First-principles data

Cu2CdSiS3Se [Cm] | LDA | volume 19.1 Å³/atom
Hf2Rh2Zn [Immm] | SevenNet-l3i5 (machine-learned potential) | volume 17.6 Å³/atom
Ti4RuFe3 [I4/mmm], -0.75% (001) biaxial strain | SevenNet-l3i5 (machine-learned potential) | volume 13.2 Å³/atom
In2Ga3P4Sb [R3m], -4.5% axial strain in the [11-20] direction | PBEsol | volume 23.3 Å³/atom
MnFePtNi [P4mm] | r2SCAN (remark: not the ground state) | volume 13.4 Å³/atom
Ni4Al [I4/m] | EAM (force field) | volume 11.8 Å³/atom
MgWN2 [P63/mmc], -1% biaxial strain in the (0001) plane | PBEsol | volume 9.5 Å³/atom
NiAu2 [I4/mmm] | TM | volume 14.8 Å³/atom
SnGe4C [Cm], -1.5% axial strain in the [001] direction | PET-OMAD-S (machine-learned potential) | volume 20.0 Å³/atom
Cs2LaRuO6 [Fm-3m] | PBEsol | volume 15.9 Å³/atom
CuInSbTe4 [Imma] | r2SCAN+D4 | volume 30.3 Å³/atom
TaNi6Cd [P4/mmm], -2% (001) biaxial strain | LAK | volume 12.8 Å³/atom